Computed values

CH3-passivated Si(111) surface with every top Si atom bonded to one CH3, one impact of a neutral 25 eV Ar atom, normal incidence at 0 K, aimed 0.1 Å off the highest Si, the path missing an H 2.3 Å above the top by 0.96 Å and a second H 2.3 Å above the top by 0.99 Å / r2SCAN molecular dynamics (remark: not checked against measurements; one trajectory, not a mean) / kinetic energy of the reflected Ar: 0.30 eV / share of its energy that the reflected Ar keeps: 1.2 % / exit angle of the reflected Ar (from the normal): 20 degrees / scattering angle of the reflected Ar (from its incident direction): 160 degrees
monolayer WS2, one impact of a neutral 15 eV Ar atom, perpendicular impact 0.1 Å from the topmost atom (S), trajectory 0.10 Å from S at the top and 1.73 Å from W at −1.6 Å relative to the top, substrate T = 0 K / r2SCAN molecular dynamics (remark: not checked against measurements; one trajectory, not a mean) / kinetic energy of the reflected Ar: 4.63 eV / share of its energy that the reflected Ar keeps: 30.9 % / exit angle of the reflected Ar (from the normal): 10 degrees / scattering angle of the reflected Ar (from its incident direction): 170 degrees
chlorinated monoclinic HfO2(-111) with 2.3 terminal and 6.9 bridging Cl per nm², one impact of a neutral 15 eV Ar atom, incident along the normal, aimed at a point 0.1 Å from the highest Hf atom, on a line that passes 0.10 Å from Hf at the top and 1.27 Å from O 1.5 Å below the top, slab at 0 K / r2SCAN molecular dynamics (remark: not checked against measurements; one trajectory, not a mean) / kinetic energy of the reflected Ar: 5.09 eV / share of its energy that the reflected Ar keeps: 33.9 % / exit angle of the reflected Ar (from the normal): 15 degrees / scattering angle of the reflected Ar (from its incident direction): 165 degrees
β-Si3N4(0001) surface with 6.0 NH2/nm² and 6.0 NH/nm², one impact of a neutral 50 eV Ar atom, incident along the normal, on a line that passes 1.55 Å from H 0.1 Å above the top and 0.40 Å from H 0.8 Å below the top, slab at 0 K / r2SCAN molecular dynamics (remark: not checked against measurements; one trajectory, not a mean) / kinetic energy of the reflected Ar: 5.09 eV / share of its energy that the reflected Ar keeps: 10.2 % / exit angle of the reflected Ar (from the normal): 18 degrees / scattering angle of the reflected Ar (from its incident direction): 162 degrees
bare Mo(110), one impact of a neutral 50 eV Ar atom, incident along the normal, aimed at a point 0.1 Å from the middle of the widest gap between the top atoms, on a line that passes 1.56 Å from Mo at the top and 1.72 Å from Mo at the top, slab at 0 K / r2SCAN molecular dynamics (remark: one trajectory, not a mean) / kinetic energy of the reflected Ar: 3.00 eV / share of its energy that the reflected Ar keeps: 6.0 % / exit angle of the reflected Ar (from the normal): 23 degrees / scattering angle of the reflected Ar (from its incident direction): 157 degrees
chlorine-terminated Si0.5Ge0.5 (100) in the 2×1 reconstruction with singly capped dimer atoms, one impact of a neutral 15 eV Ar atom, vertical incidence, aimed 0.1 Å from the highest Si, line passing 0.64 Å from an Cl at z = +1.9 Å and 0.10 Å from an Si at z = 0 (z up from the top), slab 0 K / r2SCAN molecular dynamics (remark: not checked against measurements; one trajectory, not a mean) / kinetic energy of the reflected Ar: 0.22 eV / share of its energy that the reflected Ar keeps: 1.4 % / exit angle of the reflected Ar (from the normal): 33 degrees / scattering angle of the reflected Ar (from its incident direction): 147 degrees
bare Ru(0001) slab, one impact of a neutral 75 eV Ar atom, incidence: normal, aim offset: 0.1 Å from the highest Ru, impact parameters: 0.10 Å (Ru, top) and 1.48 Å (Ru, 2.0 Å below top), slab: 0 K / r2SCAN molecular dynamics (remark: one trajectory, not a mean) / kinetic energy of the reflected Ar: 18.42 eV / share of its energy that the reflected Ar keeps: 24.6 % / exit angle of the reflected Ar (from the normal): 16 degrees / scattering angle of the reflected Ar (from its incident direction): 164 degrees